Computed values

| crystal | case | method | remark | result |
|---|---|---|---|---|
| SiH2I2* → SiHI2* + H* over Si-terminated Mo3Si(110) in the presence of 3.0 CO per nm² | lateral cell area: 1.35 nm² | optB88-vdW//rev-vdW-DF2 | the same calculation in rev-vdW-DF2 missed its lab check on clean surfaces' barriers; it may split as it lands | ETS − EIS, with the adsorbed reactant as initial state 0.12 eV |
| dissociation of Mo(HBr)(NH)Br3* into Mo(NH)Br3* and HBr* on Mo/N-terminated β-Mo2N(001) | - | r2SCAN+rVV10//rev-vdW-DF2 | the same calculation in rev-vdW-DF2 missed its lab check | ETS − EIS, with the adsorbed reactant as initial state 0.81 eV |
| dissociation step O2(a) → 2 O(a) over Ir(111) with an adlayer of 7.8 CO per nm² | lateral cell area: 1.03 nm² | rev-vdW-DF2 | this method missed its lab check on clean surfaces' barriers | ETS − EIS, with the adsorbed reactant as initial state 0.15 eV; reverse barrier height, Eb,rev, from products at infinite separation on the surface 2.31 eV; coverage-induced shift of the transition-state energy from its clean-surface value, both relative to the gas phase 0.30 eV |
| dissociation of adsorbed SiH3Cl into adsorbed SiH2Cl and adsorbed H on the Si-terminated (011) surface of IrSi (b < a < c setting) precovered with 5.1 F per nm² | lateral cell area: 1.57 nm² | RPBE//rev-vdW-DF2 | it may split as it lands; the reactant is unbound in this method, so this means little | ETS − EIS, with the adsorbed reactant as initial state 0.18 eV |